Computed values

formula, symmetry, case, functional, remark, result
"bare Ge(100), with buckled dimers (p(2×2))", -, "reaction SiH3* → SiH2* + H* (further dissociation; following SiH3(NiPr2) → SiH3* + NiPr2*; the grafted Si is bonded to one Ge of the surface), in-plane supercell area 1.28 nm²", HSE06-D3(BJ)//r2SCAN+rVV10, not checked against measurements; a lower path may exist; a spin crossing wasn't calculated; a state may be no true minimum; a structure isn't fully relaxed, barrier for the reverse reaction 1.12 eV
gaseous Ti(NH2)3Br, -, -, ωB97X-D3(BJ), -, μ 3.29 D
Sc(Me-amd)3 adsorbed on Al/Sc-terminated Al3Sc(111) precovered with 6.9 CH3 per nm², -, "2.03 nm² cell, Me-amd: N,N'-dimethylacetamidinate", r2SCAN+rVV10//rev-vdW-DF2, "a rough estimate, and no saddle; the path's top lies elsewhere", E_pen through the adlayer (relative to the gas phase) 0.89 eV
bilayer of GaSe-type GaInS2 (S-In-Ga-S from the bottom) on HfSe2 in AbC BccB stacking, -, "bottom-up stacking notation, uppercase anions, strained into a commensurate 1×1 cell", HSE06 on r2SCAN+rVV10 geometries, not checked against measurements, "vacuum-aligned VBM at Γ (upper-side vacuum) -5.676 eV; layer-resolved VBM weight (layer 1, numbered bottom to top) 100 %; layer-resolved VBM weight (layer 2, numbered bottom to top) 0.00 %; energy of the conduction band bottom at M with the top-side vacuum level set to zero -4.477 eV; contribution of layer 1 from the bottom to the conduction band minimum 99 %; contribution of layer 2 from the bottom to the conduction band minimum 1 %"
gaseous Si(NEt2)(OMe)3, -, name: (diethylamino)trimethoxysilane, G0W0@ωB97X-D3(BJ)//ωB97X-D3(BJ), -, "binding energy of the occupied level numbered 7 from the HOMO, degenerate sets counted once 12.3 eV; binding energy of the occupied level numbered 8 from the HOMO, degenerate sets counted once 12.3 eV; binding energy of the occupied level numbered 9 from the HOMO, degenerate sets counted once 13.0 eV; binding energy of the occupied level numbered 10 from the HOMO, degenerate sets counted once 13.1 eV; binding energy of the occupied level numbered 11 from the HOMO, degenerate sets counted once 13.4 eV; binding energy of the occupied level numbered 12 from the HOMO, degenerate sets counted once 14.0 eV"
bare Ta(110) substrate, -, "ordered monolayer of the phosphonic acid C4H11O3P (R-PO(OH)2 → RPO3* + H2, R = butyl), 3.72 molecules/nm², 2 per cell", optB88-vdW on rev-vdW-DF2 geometries, not checked against measurements, grafting energy per molecule from the vapour onto the ungrafted surface (favourable when negative) -4.57 eV
one Cl atom on free-standing single-layer 1H-WS₂ with an opposite-face S divacancy of minimal separation, -, -, transition-state theory on RPBE-D3(0) on r2SCAN+rVV10 geometries, "not checked against measurements; bonds of the sheet break open; the atom probably desorbs more easily than it passes; rough, by a factor of ten or more; no tunnelling", log10 of the jump frequency in s⁻¹ from the landing site over the through-membrane barrier at 25 °C -54.5; log10 of the jump frequency in s⁻¹ from the landing site over the through-membrane barrier at 400 °C -17.2
reaction AlH(CH3)2* → Al(CH3)2* + H* on Al-terminated γ-TiAl(110) precovered with 7.3 I per nm², -, slab cell with a surface area of 1.37 nm², harmonic transition-state theory on r2SCAN+rVV10//rev-vdW-DF2, "the same calculation in rev-vdW-DF2 missed its lab check on clean surfaces' barriers; the layer has a lower arrangement that the search missed; the surface itself rearranges; counts from the reactant's rearranged layer; the search may have missed a lower arrangement of the layer; may include a further rebuilding of the surface; the barrier may be too low, as DFT didn't follow the whole path; any barrier to entering the layer is left out; the slab's lower magnetic state isn't used", log10 of the unblocked reaction probability per gas-surface encounter at 300 °C (no blocking by the layer) -0.1
In-Ga-O in the amorphous phase (In:Ga at. ratio 1:2), -, "Ga atom (bonded to 4 O; 3.66 Å from the defect) at an O vacancy (charge +2; the missing O was bonded to 3 Ga; nearest metals Ga at 2.2 Å, Ga at 2.6 Å, Ga at 2.6 Å, Ga at 3.1 Å and Ga at 3.2 Å)", LAK on r2SCAN geometries, such values missed their lab check; a learned potential made the glass; includes a lasting rearrangement of the glass, ⁷¹Ga C_Q 33.1 MHz
hydroxylated (101) face of α-cristobalite SiO₂ with 4.9 OH nm⁻² present as single silanols, -, "band of the Si-O stretch of OH bonded to Si (one mode per cell) at the reacting site after the step O-H* + Ru(EtCp)(dmpd) → O-Ru(EtCp)* + Hdmpd (dmpd = 2,4-dimethylpentadienyl), 1.6 nm² per periodic cell", PBEsol, the product may have lower forms, average length of the bonds undergoing the stretching vibration 1.639 Å
amorphous In-Zn oxide (In:Zn = 2:1), -, "Zn atom (bonded to 4 O; 2.60 Å from the defect) at two interstitial H from a split H2 (charge 0; as one H on metal and a hydroxyl; the metals nearest to either H are Zn at 1.6 Å, Zn at 1.7 Å, In at 2.6 Å, Zn at 2.6 Å and In at 2.6 Å)", HSE06 on r2SCAN geometries, such values missed their lab check; a learned potential made the glass, ⁶⁷Zn quadrupolar coupling constant C_Q 29.3 MHz
surface decomposition of CH₂N(CH₂)CH₂CH₂N* to CH₂CH₂N(CH₂)CH₂* + N* on the Al termination of Ni₂Al₃(101̄1), -, -, RPBE//rev-vdW-DF2, -, barrier height from the adsorbed reactant to the transition state 1.29 eV
4H-CSi, -, "(N_C + O_C) complex, both defect sites at hexagonal (h) C positions, net magnetization 0 μB in charge state +3 and 1 μB in charge state +2", r2SCAN, the pair isn't bound at some charges; this method missed its lab check, triple donor level (+2/+3) above Ev 1.23 eV; triple donor level (+2/+3) below Ec 1.37 eV
"SrTiO₃/CaTiO₃ superlattice (perovskite structure, (110) orientation)", -, "cation planes alternating 2 then 2, stress-free, P1̄, a ≤ b in pseudocubic axes, single domain at 0 K, constant-strain (clamped)", PBEsol, the same calculation in r2SCAN+rVV10 missed its lab check; a very soft mode makes the permittivity uncertain normal to the layers; functionals disagree over twofold along one direction; omits the quantum motion that keeps real SrTiO3 non-polar, smallest eigenvalue of the static dielectric tensor 181; principal static dielectric constant ε2 (ε1 ≤ ε2 ≤ ε3) 840; static relative permittivity εr (maximum principal value) 2150
bare Mo(110), -, "band of the umbrella of CH3 bonded to Mo and Si (mixed with the antisymmetric deformation of CH3 bonded to Mo and Si; 3 modes per cell) at the reacting site before the step Cl* + SiMe3* → SiMe3Cl (earlier: SiMe3Cl dissociates at its bond to Cl), 1.1 nm² cell", r2SCAN+rVV10, such values missed their lab check in r2SCAN+rVV10, position of the band's lowest-lying mode in the harmonic approximation 1316 cm-1; upper end of the band's harmonic frequency range 1342 cm-1
H interstitial near SiO₂ on both polar faces of Al₀.₂₅Ga₀.₇₅N, -, "1.0 Å into amorphous SiO₂ from interface 1 (metal-polar Al₀.₂₅Ga₀.₇₅N(0001)/SiO₂), bonded to 1 O at charge +1 and to 1 Ga at charge -1", TASK, "one site in one model; the H stays a proton, with its electrons on the stack's own atoms; the same calculation in HSE06 missed its lab check", "effective electron correlation energy, U_eff, of the defect in charge state 0 -2.00 eV"
amorphous In-Ga-Zn-O (In:Ga:Zn = 4:2:3), -, "In atom (bonded to 5 O; 3.74 Å from the defect) at an O vacancy (charge 0; the missing O was bonded to 1 In, 1 Ga and 2 Zn; nearest metals Ga at 1.5 Å, Zn at 1.7 Å, Zn at 2.1 Å, In at 2.4 Å and Zn at 3.4 Å)", r2SCAN, not checked against measurements; a learned potential made the glass; with the core hole its sign may differ, In 1s BE shift (initial state only) vs. mean In BE of the defect-free film 0.26 eV; initial-state ΔBE(In 1s) vs. the same atom without the defect 0.15 eV
clean AlN(0001̄)-(2×2) with Al adatoms, -, "reaction Al(CH3)3(g) → Al(CH3)2* + CH3* (dissociative adsorption; Al(CH3)2 goes to the N rest atom and CH3 to the Al adatom) at an adatom and the nearest rest atom (bare Al and bare N), in-plane supercell area 1.00 nm²", ωB97M-V//r2SCAN+rVV10, r2SCAN+rVV10 missed its lab check on barriers, barrier height referenced to the adsorbed state 0.07 eV; transition-state energy relative to the separated reactants -3.60 eV
monoclinic HfO2, P21/c, "C on O's site next to Ti on Hf's site, charge +1, spin 1/2, on the O site with 3 Hf at a mean 2.08 Å, about C1 symmetry, nucleus: Hf with 6 O at 2.04 to 2.24 Å and 1 C at 2.36 Å, 2.36 Å from the atom with the most spin", HSE06, hardly checked against measurements for such a metal; this charge is never the stable one; the isotropic part lacks core polarization, ¹⁷⁷Hf isotropic hyperfine parameter a_iso 14.4 MHz; axial part (A∥ − A_iso)/2 of the ¹⁷⁷Hf hyperfine tensor 2.12 MHz
the reaction AlH2(Cp)* → AlH(Cp)* + H* on Al/Cu-terminated θ-CuAl2(101), -, -, harmonic transition-state theory on r2SCAN+rVV10//rev-vdW-DF2, the same calculation in rev-vdW-DF2 missed its lab check on barriers; an earlier saddle may be higher, "log10 kf(200 °C) in s⁻¹ 11.8; log10 kf(300 °C) in s⁻¹ 11.8; log10 kf(400 °C) in s⁻¹ 11.9; log10(k_rev/s⁻¹) at 300 °C, per site at unit coverages 8.2; log10 of the reactive sticking probability at 300 °C 0.0"
amorphous In2O3, -, "O atom (bonded to 4 In; 2.71 Å from the defect) at an O vacancy holding one H (charge +1; as H on metal; the missing O was bonded to 4 In; nearest metals In at 2.3 Å, In at 2.4 Å, In at 2.5 Å, In at 2.5 Å and In at 3.0 Å)", r2SCAN, "not checked against measurements; a learned potential made the glass; without the cell's charged background, about 0.2 eV higher per unit of positive charge; with the core hole its sign may differ", O 1s BE shift (initial state only) vs. mean O BE of the defect-free film -0.40 eV; initial-state ΔBE(O 1s) vs. the same atom without the defect 0.29 eV
gas-phase formation of Sn(SiCl₃)Cl₃ and SiCl₄ from SnCl₄ and Si₂Cl₆ by silylation, -, -, transition-state theory with Eckart tunneling on PW6B95-D3(BJ)//ωB97X-D3(BJ), not checked against measurements, common logarithm of the high-pressure limiting rate coefficient in cm³ molecule⁻¹ s⁻¹ at 100 °C -48.5; common logarithm of the high-pressure limiting rate coefficient in cm³ molecule⁻¹ s⁻¹ at 200 °C -41.5; common logarithm of the high-pressure limiting rate coefficient in cm³ molecule⁻¹ s⁻¹ at 300 °C -36.9; common logarithm of the high-pressure limiting rate coefficient in cm³ molecule⁻¹ s⁻¹ at 400 °C -33.6
hydrogen-terminated silicon (100)-(2×1) with one hydrogen atom at each end of every dimer, -, "band of the Si-N stretch of N bonded to two C and Si (mixed with the N-C stretch of CH3 bonded to N; N-C stretch of CH2 bonded to C and N; one mode per cell) at the reacting site after the step Si-H* + Hf(NEtMe)4 → Si-NEtMe* + HfH(NEtMe)3, 1.2 nm² per periodic cell", rev-vdW-DF2, the product may have lower forms, harmonic wavenumber 666 cm-1
the reaction W(C6H6)2(g) + 2 SiH3N(CH3)2(g) → WSi2(s) + 2 CH3NCH2(g) + 6 C2H2(g) + 4 H2(g), -, -, CCSD(T) with measured sublimation enthalpies and rev-vdW-DF2's formation energy of the solid, -, ΔH(298 K) of reaction 11.48 eV